Computed values

| Compound | Symmetry | Theory | Result |
|---|---|---|---|
| tetragonal RaGaBO₄ | #82 | r2SCAN meta-GGA | average volume per atom 14.3 Å3/atom |
| monoclinic SrCa₂(O₂)₃ | #5 | r2SCAN meta-GGA | magnetic moment 0.00 μ_B/atom |